Within r²SCAN, La2Sc3 (space group R-3m) is found to have a magnetic moment of 0.00 μB/atom.
Within r²SCAN, LaSc2Ag (space group P4mm) is found to have a magnetic moment of 0.36 μB/atom.
Within r2SCAN+rVV10, Li3Cu2Br6 (space group R-3m) is found to have a magnetic moment of 0.09 μB/atom.
Be2MnBr6 (space group Ibam) was studied in r2SCAN+U+rVV10, where its magnetic moment equals 0.00 μB/atom.
K2LiMnBr5 (space group Cmc2_1) was studied in r2SCAN+U+rVV10, where its magnetic moment equals 0.00 μB/atom.
Within r²SCAN, Rb4CdNp3O12 (space group Im-3m) is found to have a magnetic moment of 0.00 μB/atom.
Ba8IrAg2 (space group C2/m) was studied in r2SCAN+rVV10, where its magnetic moment equals 0.08 μB/atom.
AgPt3O6 (space group Cmmm) was studied in r²SCAN, where its magnetic moment equals 0.06 μB/atom.
Within r2SCAN+U, Mn3Cr3V2O16 (space group P1) is found to have a magnetic moment of 0.71 μB/atom.
HfTiZn2In (space group Amm2) was studied in r²SCAN, where its magnetic moment equals 0.00 μB/atom.
ScGa2MoO6 (space group C2/c) was studied in r2SCAN+U, where its magnetic moment equals 0.00 μB/atom.
Within r2SCAN+rVV10, Pb2PuI6 (space group C2/m) is found to have a magnetic moment of 0.67 μB/atom.
Within r²SCAN, Ag2RuF6 (space group P4/mnc) is found to have a magnetic moment of 0.00 μB/atom.
Ti5FeCo4 (space group P4/mmm) was studied in r²SCAN, where its magnetic moment equals 0.36 μB/atom.
Within r²SCAN, Co4Pt3 (space group I4/mmm) is found to have a magnetic moment of 1.25 μB/atom.
Within r²SCAN, CrSnSe2 (space group P1) is found to have a magnetic moment of 0.00 μB/atom.
Within r²SCAN, BaCr2S3 (space group Cmcm) is found to have a magnetic moment of 0.00 μB/atom.
K3Ac2PuO6 (space group C2/m) was studied in r²SCAN, where its magnetic moment equals 0.00 μB/atom.
BaCa4 (space group Immm) was studied in r²SCAN, where its magnetic moment equals 0.05 μB/atom.
Within r²SCAN, CeLuSe2 (space group R-3m) is found to have a magnetic moment of 0.00 μB/atom.
K2PuSnS4 (space group P2/m) was studied in r2SCAN+rVV10, where its magnetic moment equals 0.00 μB/atom.
Within r²SCAN, VPd4Pt (space group P2/m) is found to have a magnetic moment of 0.00 μB/atom.
CrPa2O7 (space group R-3m) was studied in r²SCAN, where its magnetic moment equals 0.20 μB/atom.
YUPt6 (space group P4/mmm) was studied in r²SCAN, where its magnetic moment equals 0.20 μB/atom.
Np2NCl3 (space group C2/m) was studied in r2SCAN+U, where its magnetic moment equals 0.00 μB/atom.
Within r2SCAN+U, CaCr3O(PO4)3 (space group P2_1/m) is found to have a magnetic moment of 0.15 μB/atom.
Within r²SCAN, MnRhCuZn (space group I-4m2) is found to have a magnetic moment of 0.00 μB/atom.
Within r²SCAN, La2VZnN (space group P4/mmm) is found to have a magnetic moment of 0.00 μB/atom.
Cu2ZnF8 (space group P4/mcc) was studied in r²SCAN, where its magnetic moment equals 0.00 μB/atom.
Within r2SCAN+U, VW3(PO4)6 (space group P1) is found to have a magnetic moment of 0.15 μB/atom.
MnNiP2 (space group Pmc2_1) was studied in r²SCAN, where its magnetic moment equals 0.00 μB/atom.
Within r2SCAN+U, Cs2Cu2PuO6 (space group C2/m) is found to have a magnetic moment of 0.00 μB/atom.